Compound & System & Method & Remark & Theoretical band center of the minority-spin Be p states within the gap relative to E_VBM [eV] & Theoretical bottom of the minority-spin Be p level in the gap above the valence band edge [eV] & Theoretical E_top of the minority-spin Be p gap level − E_VBM [eV] & Filling of the minority-spin beryllium p level in the gap [%] & Be weight of the minority-spin Be p gap level [%] \\
\hline
4H-SiC (P63mc) doped with beryllium to 3.0×10²¹ cm⁻³ (6.25% of the carbon sites) & periodic supercell, dopant charge state q = 0, k site next to 4 Si, undoped r2SCAN cell parameters, site point group 3m, SOC not included & LAK on r2SCAN geometries & not checked against measurements; another form is close in energy, and other methods may prefer it; the valence band edge is ill-defined & 0.73 & 0.21 & 0.97 & 100 & 29 \\